- the first intermediate in the aqueous cleavage of the Zr-O bond of ZrF3-OSi(OH)3 (a cluster model of a silicate of Zr) by HF with H3O⁺, 3 further explicit waters, etchant at 1 mol/L, its parts already together, a path on which the metal first binds the new group; at this point: with the bond whole and a new group other than water on the metal: B3LYP-D4/C-PCM Zr-O distance (bond to the leaving group) 2.013 Å
- the third intermediate in the aqueous cleavage of the Zr-O bond of Zr(OH)3-OZr(OH)3 (a cluster model of ZrO2) by HF, 6 further explicit waters, etchant at 1 mol/L, a path on which the metal first binds the new group; at this point: with the bond whole and a new group other than water on the metal: B3LYP-D4/C-PCM Zr-O distance (bond to the leaving group) 2.452 Å, Zr-F distance (new bond) 2.053 Å, angle between the new bond and the bond to the leaving group 81 degrees
- TS of water-induced Zr–O bond cleavage in Zr(OH)F2–OZr(OH)3, a ZrO2 cluster model, in aqueous solution, 3 further explicit waters, in pure water, hydrolysis; at this point: Zr-O breaks: B3LYP-D4/C-PCM Zr-O distance (bond to the leaving group) 3.224 Å, magnitude of the imaginary frequency 93 cm-1
- first reaction intermediate formed when HF breaks the Zr-O bond of Zr(OH)3-OZr(OH)3 (a model cluster for ZrO2) in water, 2 further explicit waters, etchant at 1 mol/L, a path on which the metal first binds the new group; at this point: with the bond whole and a new group other than water on the metal: B3LYP-D4/C-PCM Zr-O distance (bond to the leaving group) 1.981 Å, Zr-F distance (new bond) 2.015 Å, angle between the new bond and the bond to the leaving group 103 degrees